Simulation summary

We ran PBE+D3(BJ) on ordered Ge$_{0.2}$Si$_{0.8}$C in Cm, No. 8 and found that its calculated band gap is 1.60 eV.

When corundum-type In$_2$O$_3$(0001) (7.4 Å film) is calculated with HSE06@PBE, the calculated band gap is 2.85 eV. In the lab, bulk In2O3 (corundum type, R-3c) shows a band gap of 3.0 eV (approximate).

When Ti$_2$CN(100) in Pmmn, No. 59 (7.5 Å film) is calculated with optB88-vdW, the calculated band gap is 0.00 eV.

We ran HSE06@PBE on vacancy-ordered double perovskite Rb$_2$PdCl$_6$ and found that its calculated band gap is 2.48 eV.

When a freestanding sheet of YGaSe$_3$ in P3m1, No. 156 (1 layer) is calculated with HSE06@PBE, the calculated band gap is 0.85 eV.

When Bi$_3$SbTe$_6$ in Cm, No. 8 is calculated with hybrid DFT (HSE06), the calculated band gap is 0.44 eV.

We ran DFT (PBEsol) on the (110) surface of InAlN2 in I-42d (6.6 Å film) and found that its calculated band gap is 0.99 eV. Measurements on Al0.5In0.5N (alloy, wurtzite, P63mc) find an optical gap of 2.56 eV (film, sputtered on sapphire, degenerate n-type 10^20-10^21 cm-3, Burstein-Moss shifted).

When ZrAsBr in P3m1, No. 156 is calculated with vdW-DF-cx, the calculated band gap is 1.35 eV.

We ran B3LYP on HfZrO$_2$STe in P2$_1$, No. 4 and found that its calculated band gap is 3.04 eV.

We ran DFT-LDA on a (001)-oriented film of Al (about 10 Å thick, with Ag for the outermost Al) and found that its calculated band gap is 0.00 eV.

When GaB$_3$P$_4$ in P$\bar{4}$3m, No. 215 is calculated with DFT (PBEsol), the calculated band gap is 0.28 eV.

When β-Sn$_3$N$_4$(0001) in P6$_3$/m, No. 176 (6.9 Å film) is calculated with PBE+D3, the calculated band gap is 0.25 eV. As measured, bulk Sn3N4 (γ, spinel, Fd-3m) has a band gap of 1.55 eV.

When NiNbO$_4$ in P2/c, No. 13 is calculated with hybrid DFT (HSE06), the calculated band gap is 1.61 eV.

When Cs$_5$RbCl$_6$ in P$\bar{3}$m1, No. 164 is calculated with HSE06@PBE, the calculated band gap is 6.31 eV.

When the (100) surface of Sn2SSe in Pmn21 (8.2 Å film) is calculated with RPBE, the calculated band gap is 1.03 eV.

We ran DFT (PBEsol) on ordered Al$_{1.5}$In$_{0.5}$O$_3$ in Pc, No. 7 and found that its calculated band gap is 3.21 eV.